Computed values

[DD-PBE0 on HSE06 geometries] alpha-Al₂O₃, Ni at an interstitial site, charge +1, spin 1/2, about Ci symmetry, nucleus: Al with 6 O at 1.84 to 1.99 Å, 3.68 Å from the atom with the most spin, mean of 2 alike (remark: the isotropic part lacks core polarization): ²⁷Al isotropic hyperfine coupling constant = 3.22 MHz, ²⁷Al anisotropic hyperfine constant b (A∥ = a + 2b) = 0.60 MHz
[r2SCAN on HSE06 geometries] w-AlN, complex formed by substitutional S on the N site and substitutional Ge on the Al site, charge -1, spin 1/2, about Cs symmetry, nucleus: Al with 4 N at 1.89 to 1.92 Å and 1 Ge at 2.58 Å, 2.58 Å from the atom with the most spin, mean of 2 alike (remark: the isotropic part lacks core polarization): ²⁷Al isotropic hyperfine coupling constant = 4.32 MHz, ²⁷Al anisotropic hyperfine constant b (A∥ = a + 2b) = 5.86 MHz